formula  system  theory  remark  result
freestanding (101)-oriented tetragonal ZrO₂ (P42/nmc) thin film with a thickness of 6 cation layers  a × b × c = 3.6 × 3.6 × 5.2 Å for indexing, 2 H₂O on each face, 2 Gd_Zr and 1 V_O in a 45 Å² surface cell, dopants in the central cation layers  r2SCAN+rVV10  not checked against measurements; sensitive to the arrangement of H  doping-induced change in vacuum-level offset (absolute value) 0.38 eV
zinc-blende gallium monoarsenide  As-site Se paired with Ga-site Cu (Se_As–Cu_Ga), charge-state-specific ground-state geometry  HSE06  -  charge-state transition level (0/-1) referenced to the VBM 0.24 eV; pressure coefficient of the (0/-1) transition level relative to the valence band maximum -2 meV/GPa; rate of change with pressure of E_C − E_T for the (0/-1) level 119 meV/GPa
SiH₂Cl₂* dissociation to SiHCl₂* and H* on the Ni/Si-terminated NiSi(111) surface at a preadsorbed CO coverage of 8.6 nm⁻²  supercell area of 1.16 nm²  harmonic transition-state theory on r2SCAN+rVV10//rev-vdW-DF2  the same calculation in rev-vdW-DF2 missed its lab check on clean surfaces' barriers; the surface itself rearranges; the barrier may be too high, as the path starts above the reactants' lowest state  log10 k_fwd (s⁻¹) at 200 °C -3.3; log10 k_fwd (s⁻¹) at 300 °C -0.7; log10 k_fwd (s⁻¹) at 400 °C 1.2
Cp adsorbed on Si-terminated TaSi2(10-12) precovered with 15.7 Si per nm²  1.53 nm² cell  RPBE//rev-vdW-DF2  the same calculation in rev-vdW-DF2 missed its lab check on clean surfaces; the layer has a lower arrangement that the search missed; the layer is metastable  ΔE_form (ref. CH₄(g) and H₂(g)) 6.24 eV; ΔΔE_ads vs. clean surface (positive = weaker binding) -0.40 eV